Computed values

MACE-MPA-0 (machine-learned potential) run on Co₈Cr₃Fe in Cm, No. 8 finished: energy of formation = 0.05 eV/atom
MS-B86bl run on PtSi₂Zr in Cmcm, No. 63, (001) surface, film thickness 9.8 Å (remark: doubtful: it includes the strain energy of another functional's geometry) finished: surface energy = 1.56 J/m2
vdW-DF-C09 run on KZrTe2, (11-20) film, about 8 Å thick (on the ordered crystal's own axes), with Cs for the outermost K finished: computed band gap = 0.00 eV
PBEsol+D3(BJ) run on Ag₂S₂SnTe₂Zn in Fmm2, No. 42, neutral S-site vacancy, 32-atom cell, μ_i = μ_i(pure element) (remark: doubtful: it includes the strain energy of another functional's geometry) finished: defect formation energy = 2.36 eV
PBEsol+DMFT run on Hf₂S₁₀VZr₂ in P3m1, No. 156, Cl substitutional on S (site 2 of 10), site fraction 1/30 finished: largest lasting moment of a d shell in the paramagnet = 1.357 μB, largest instantaneous moment of a d shell = 2.102 μB
mBJ run on AlFeLa₂O₆ in C2/m, No. 12 finished: largest spin moment on one atom = 4.123 μB
DFT-PBEsol run on Au₁₀MoRe in Imm2, No. 44 finished: net moment = 0.12 μB/atom
r2SCAN+rVV10 run on Co₃Cu₄ in Imm2, No. 44, (110) surface, film thickness 10.1 Å finished: net moment = 0.80 μB/atom
DFT-PBEsol run on PtSe in P4₂/m, No. 84, neutral native Pt interstitial, 32-atom host supercell finished: computed gap between filled and empty levels = 0.000 eV
PET-OMat-S+D3(BJ) (machine-learned potential) run on ClLaO₂Pb in P2₁/m, No. 11, Zr substitutional on La, site fraction 1/6 finished: substitution energy = 1.10 eV
DFT (LDA) run on BaIn₄Ir in Pmma, No. 51, Hg substitutional on In (next to 2 Ir), site fraction 1/16 finished: density of states within about 0.4 eV of the Fermi level = 0.434 states/eV per atom
DFT-r2SCAN run on Al₄Cu₃Mn in P4/mmm, No. 123, (110) surface, film thickness 6.2 Å finished: surface energy = 1.25 J/m2
ωB97X run on Cu₂ZnSnS₄ (CZTS) in I-42m, No. 121, W substitutional on Sn, site fraction 1/5 finished: computed widest gap near the Fermi level = 5.697 eV, computed gap between filled and empty levels = 5.697 eV, net spin moment of the cell = 2 μB, largest spin moment on one atom = 1.453 μB
DFT-HSE06 run on N₅Zr₆ in C2/m, No. 12, (110) surface, film thickness 9.3 Å finished: density of states within about 0.2 eV of the Fermi level = 0.355 states/eV per atom
SCAN+rVV10 run on Bi₂TiZr₆ in P31m, No. 157, neutral Zr on the Bi site, 27-atom host supercell finished: density of states within about 0.4 eV of the Fermi level = 0.831 states/eV per atom
DFT-r2SCAN run on CsRbKCdF5 in Imm2 finished: mean distance from Rb to its 7 nearest neighbours = 2.821 Å